Within r2SCAN+rVV10 and r2SCAN, Ag2CdSnSe2S2 (space group C2) (remark: signs depend on the cell's orientation) is found to have a d34 coefficient of -12.8 pC/N and a d36 coefficient of -13.0 pC/N.
ordered Cd$_{0.25}$Zn$_{0.75}$O (space group P3m1) was studied in r²SCAN (remark: signs depend on the cell's orientation), where its d15 coefficient equals -27.7 pC/N, its d22 coefficient equals 2.5 pC/N, its d31 coefficient equals -5.9 pC/N and its d33 coefficient equals 10.9 pC/N.
Within r2SCAN+rVV10 and r2SCAN, B1 S4 Sb1 Sn1 (space group P2$_{1}$) (remark: signs depend on the cell's orientation) is found to have a d14 coefficient of 4.5 pC/N, a d16 coefficient of -9.7 pC/N, a d21 coefficient of -9.1 pC/N, a d22 coefficient of 1.1 pC/N, a d23 coefficient of -4.3 pC/N and a d25 coefficient of 22.5 pC/N.
Within r²SCAN, Ba1 N4 Ta2 (space group Cc) (remark: signs depend on the cell's orientation) is found to have a d11 coefficient of 45.1 pC/N, a d12 coefficient of -40.4 pC/N, a d13 coefficient of -31.6 pC/N, a d15 coefficient of -15.8 pC/N, a d24 coefficient of -9.4 pC/N and a d26 coefficient of -27.5 pC/N.
Al1 In1 Mn1 S4 (space group I$\bar{4}$) was studied in r2SCAN and HSE06 (remark: signs depend on the cell's orientation), where its d14 coefficient equals 5.7 pC/N, its d15 coefficient equals 0.5 pC/N, its d31 coefficient equals -2.5 pC/N and its d36 coefficient equals 9.6 pC/N.
Within r2SCAN+rVV10 and r2SCAN, Ca4BiSbO (space group I4mm) (remark: signs depend on the cell's orientation) is found to have a d15 coefficient of -0.3 pC/N, a d31 coefficient of -5.8 pC/N and a d33 coefficient of 26.9 pC/N.
Within r2SCAN+rVV10 and r2SCAN, Ag1 In1 Mg1 Se3 (space group Cm) (remark: signs depend on the cell's orientation) is found to have a d11 coefficient of 6.2 pC/N, a d12 coefficient of -2.4 pC/N, a d13 coefficient of -4.0 pC/N, a d15 coefficient of -3.9 pC/N, a d24 coefficient of 5.9 pC/N and a d26 coefficient of -6.4 pC/N.
Within r2SCAN+U and HSE06, Al2 Mn1 O6 Ti1 (space group R3) (remark: signs depend on the cell's orientation) is found to have a d11 coefficient of -3.4 pC/N, a d14 coefficient of 4.9 pC/N, a d15 coefficient of -1.8 pC/N, a d22 coefficient of -0.7 pC/N, a d31 coefficient of -0.2 pC/N and a d33 coefficient of 3.5 pC/N.
Within r2SCAN+rVV10 and r2SCAN, ordered Mg$_{0.5}$Zn$_{0.5}$Te (space group Pmn2$_{1}$) (remark: signs depend on the cell's orientation) is found to have a d15 coefficient of 3.8 pC/N, a d24 coefficient of 4.0 pC/N, a d31 coefficient of 0.9 pC/N, a d32 coefficient of 1.7 pC/N and a d33 coefficient of -2.4 pC/N.
Within r2SCAN and PBEsol+U, Mn1 S2 Se2 Ti1 V1 (space group Cm) (remark: signs depend on the cell's orientation) is found to have a d31 coefficient of 0.0 pC/N, a d32 coefficient of 1.7 pC/N, a d33 coefficient of -3.6 pC/N and a d35 coefficient of -5.5 pC/N.
Cu1 In3 Se5 (space group P1) was studied in r2SCAN+rVV10 and r2SCAN (remark: signs depend on the cell's orientation), where its d21 coefficient equals -0.4 pC/N, its d22 coefficient equals 0.2 pC/N, its d23 coefficient equals 1.8 pC/N, its d24 coefficient equals 1.1 pC/N, its d25 coefficient equals 4.0 pC/N and its d26 coefficient equals 5.9 pC/N.
Within r2SCAN+U and HSE06, Gd5 Mo2 O12 (space group P1) (remark: signs depend on the cell's orientation) is found to have a d31 coefficient of 0.9 pC/N, a d32 coefficient of 0.1 pC/N, a d33 coefficient of -0.6 pC/N, a d34 coefficient of 0.3 pC/N, a d35 coefficient of 0.1 pC/N and a d36 coefficient of -0.2 pC/N.